With r2SCAN meta-GGA, we obtain for the (100) surface of Zn5S3Se2 in Imm2 (5.8 Å film) a calculated electronic band gap of 2.68 eV.
With HISS, we obtain for the (100) surface of TlHBr2 in I4/mcm (11.0 Å film) a calculated electronic band gap of 3.89 eV.
Calculations on the (001) surface of Ca3TaN3 in Cmcm (5.1 Å film) with BLYP yield a calculated electronic band gap of 1.36 eV.
Calculations on tetragonal Pt$_2$Ag$_3$(001) in I4/mmm (thickness t = 10.3 Å) with HISS yield a calculated electronic band gap of 0.00 eV.
With HSE06 hybrid DFT, we obtain for trigonal W$_3$IrPtAl$_3$ in P3 a calculated electronic band gap of 0.00 eV.
With HSEsol, we obtain for the (11-20) surface of BaIrAlO6 in P312 (10.1 Å film) a calculated electronic band gap of 1.08 eV.
Calculations on rhombohedral VMoMnFeAl(11$\bar{2}$0) in R3m (thickness t = 6.1 Å) with HISS yield a calculated electronic band gap of 0.00 eV.
Calculations on monoclinic PbSnSSe(010) in P2$_1$/m (thickness t = 6.3 Å) with DFT-LDA yield a calculated electronic band gap of 0.66 eV.
Calculations on a (001)-oriented slab of BaCaSn (around 10 angstroms thick, outermost barium swapped out for strontium) with rVV10 yield a calculated electronic band gap of 0.20 eV.
Calculations on the (10-10) surface of MnFeSi in P-62m (16.4 Å film) with HSEsol yield a calculated electronic band gap of 0.00 eV.
Calculations on trigonal HgZn$_2$Se$_2$Te(11$\bar{2}$0) in P3m1 (thickness t = 4.2 Å) with r2SCAN+rVV10 yield a calculated electronic band gap of 2.16 eV.
Calculations on tetragonal AuCuIn$_4$ in P4/mmm with HSE06 hybrid DFT yield a calculated electronic band gap of 0.00 eV.
Calculations on V2O5 in P-1 with GW (G0W0@r2SCAN) yield a calculated electronic band gap of 3.19 eV. As measured, V2O5 (Pmmn) has a band gap of 2.3 eV.
With r2SCAN meta-GGA, we obtain for tetragonal Ti$_2$Pt$_2$InSb in I$\bar{4}$2d a calculated electronic band gap of 0.93 eV.
Calculations on tetragonal LaIr$_2$GeP(100) in P4/nmm (thickness t = 8.3 Å) with HSE06 hybrid DFT yield a calculated electronic band gap of 0.00 eV.
With DFT-LDA, we obtain for the (001) surface of Fe2IrRh6 in C2/m (12.9 Å film) a calculated electronic band gap of 0.00 eV.